Simulation summary

Within PBE, a neutral Ge monovacancy (site 1 of 3) in ordered Si0.125Ge0.875 [P-42m, no. 111] (under -1.5% of biaxial strain in the (001) plane, 32-atom cell) is found to have an average outward movement of the atoms coordinating the defect site of -0.375 Å and a maximum displacement of a host atom from its unrelaxed position of 0.522 Å.
ordered Cd0.5Zn0.5Te [P3m1, no. 156] was studied in PBEsol, where its volume equals 31.1 Å3/atom.
Within PBEsol, Ba replacing Sr in cubic SrTiO3 (1 in 8) is found to have an a of 3.898 Å, a ⟨dNN⟩ (dopant site, 12-fold coordination) of 2.791 Å and an atomic volume change ΔΩ/Ω0 of 0.841 %.
Within PBEsol, a neutral Pt-on-Al antisite in Mo6PtAl [Pm-3] (32-atom cell, from the pure elements) is found to have an E_form of 0.67 eV.
Sn substituting for Zn in Li3Zn [Fm-3m] (1 in 8) was studied in r2SCAN (remark: doubtful), where its a equals 6.383 Å, its ⟨dNN⟩ (dopant site, 8-fold coordination) equals 2.811 Å and its atomic volume change ΔΩ/Ω0 equals 1.596 %.
An atomically thin sheet of LaYGeI2 [R3m, no. 160] (3 layers) was studied in PBE+D3(BJ), where its energy of cleavage equals 0.26 J m⁻².
the RuCoSi2 (100) surface [P2_1, no. 4] (4.6 Å film) was studied in PBEsol, where its E_surf equals 2.77 J m⁻².
the Fe2Co3 (001) surface [I4/mmm, no. 139] (7.1 Å film) was studied in PW91, where its density of electronic states g(E) within roughly 0.2 eV on either side of the Fermi level equals 0.714 states/eV per atom, its degree of spin polarisation around EF equals -62.89 % and its largest local magnetic moment (spin contribution) equals 2.700 μB.
Pd4SiGe3 [Pm] was studied in PBE (remark: doubtful: it includes the strain energy of another functional's geometry), where its energy of mixing ΔE_mix (reference states: PdGe and PdSi, both in space group Pnma) equals 4.534 meV per atom.
Within PBEsol, HfTiGe2 [P21/m] is found to have a DOS(EF) of 0.202 states/eV per atom.
Within PBE, SrPbRuFeO6 [F-43m, no. 216] (remark: doubtful) is found to have a total magnetic moment per atom of 0.69 μ_B/atom.
Within PBEsol, a (0001)-oriented slab of Ti (about 12 Å thick, with Zr for the outermost Ti) is found to have a density of electronic states g(E) within roughly 0.2 eV on either side of the Fermi level of 0.896 states/eV per atom.
the Cs2GeCS (11-20) surface [P-6m2, no. 187] (7.1 Å film) was studied in PBEsol, where its E_surf equals -0.32 J m⁻².
Within PBE, the InGaS3 (010) surface [Cm, no. 8] (7.7 Å film) is found to have an E_surf of 0.26 J m⁻².
A (11-20)-oriented slab of MoN (about 7 Å thick, with Ti for the outermost Mo) was studied in PBE, where its vacuum work function equals 3.70 eV.
A (100)-oriented slab of SrSi (about 9 Å thick, with Zr for the outermost Sr) was studied in LDA, where its vacuum work function equals 4.39 eV.